[r2SCAN+rVV10] TiHf₂SiO₈ (space group I4̄m2, No. 119): density = 6.81 g/cm³, E_compound − E_competing phases = 71 meV/atom, crystal binding energy relative to isolated atoms = 7.32 eV per atom